rhombohedral CdSrPBr in #160 by SCAN -> computed band gap 1.62 eV
cubic MoMnFeGa in #215 by HISS -> computed band gap 0.30 eV
orthorhombic Li2HgSiSe4 in #42 by HISS -> computed band gap 2.62 eV
cubic Ti7Co in #229 by r2SCAN -> computed band gap 0.00 eV
MoGeO4 in Pmmm by PBEsol+DMFT -> computed band gap 0.00 eV
hexagonal InSnSb in #186 by LDA -> computed band gap 0.00 eV
monoclinic TiPt2S2Se4 in #8 by r2SCAN50 -> computed band gap 3.02 eV
triclinic HfPtSe4 in #1 by LC-ωPBE -> computed band gap 5.16 eV
triclinic BeCu2ZrS4 in #1 by B1WC -> computed band gap 1.83 eV
trigonal lanthanum lutetium oxide (LaLuO3) in #156, +0.75% [11-20] uniaxial strain by AM05 -> computed band gap 4.06 eV [experimental value: unstrained LaLuO3 (perovskite, Pnma): optical gap = 5.6 eV]
monoclinic CsTaAs2O8 in #12, biaxially strained by +0.5% in the (010) plane by PBEsol -> computed band gap 3.03 eV
Pt2NiTi3 in R3m by r2SCAN+rVV10 -> computed band gap 0.00 eV
C28H10F8Se4 in P21/c, on the lattice of C28H10F8S4 by PBE0-1/3 -> computed band gap 3.05 eV
rhombohedral Sr2CuGa in #160 by HSE06 -> computed band gap 0.00 eV
triclinic TaVPt2Se8 in #2 by PBEsol+DMFT -> computed band gap 0.00 eV
monoclinic ordered BiSe1.75S0.25 in #8, -2.4% [010] uniaxial strain by r2SCAN+rVV10 -> computed band gap 0.90 eV
monoclinic LaSc3As4Se4 in #6, biaxially strained by +0.75% in the (010) plane by M06 -> computed band gap 1.08 eV
CoTe5 in Cmmm by PBEsol+DMFT -> computed band gap 0.00 eV
monoclinic Ag2CdSnTeS2Se in #8, -1.2% [010] uniaxial strain by PBEsol -> computed band gap 0.00 eV
tetragonal Rb4HfS4 in #121, P = 1 GPa by PBEsol -> computed band gap 2.47 eV
hexagonal Sc3As2Se in #194, +3% [0001] uniaxial strain by PBEsol -> computed band gap 0.00 eV
AlBiS in Cmc21, -2% biaxial strain in the (001) plane by HSE06 -> computed band gap 0.00 eV
orthorhombic LiScTe2 in #58 by M06-SX -> computed band gap 1.40 eV
tetragonal Ti3Cr2C2N3 in #107, P = 4 GPa by LDA -> computed band gap 0.00 eV